First-principles data

Formula; Symmetry; Functional; Result
orthorhombic CaRh2O4; Pnma; r2SCAN+rVV10; E_form -1.72 eV/atom
cubic Ba2LuSbO6; Fm-3m; r2SCAN+rVV10; magnetization M 0.00 μB per atom
monoclinic Mn2Fe3Ga3; C2/m; DFT-r2SCAN; "largest local moment 3.33 Bohr magnetons; μ_0M_s 0.30 T; spin polarization ratio at the Fermi energy (absolute value) 20 %; E(lowest non-FM order) − E(FM) -14 meV per magnetic atom"
tetragonal Fe3Pt4Cu; P4/mmm; DFT-r2SCAN; E_form -0.31 eV/atom
YBO3; Cmcm; PBEsol ΔSCF; Ce³⁺ Stokes shift 0.12 eV
Hf3Cu4Ge2; P-62m; DFT-r2SCAN; E_form -0.47 eV/atom
V3Ga2N; P4132; r2SCAN+rVV10; "modulus of rigidity (G) 126 GPa; Young's modulus (Y) 317 GPa"
SrIn2As2; P63/mmc; DFT-HSE06; "calculated minimum direct band gap 0.20 eV; calculated E_gap with SO coupling 0.18 eV; calculated density 5.45 g cm⁻³; energy relative to competing phases -51 meV/atom"